the gas-phase abstraction Nb(N(CH3)2)5 + OH → Nb(CH3NCH2)(N(CH3)2)4 + H2O
functional: PBE0-D3(BJ)//ωB97X-D3(BJ)
remark: the same calculation in ωB97M-V missed its lab check on transition metals' reaction enthalpies
reaction enthalpy at 298 K: -159.5 kJ/mol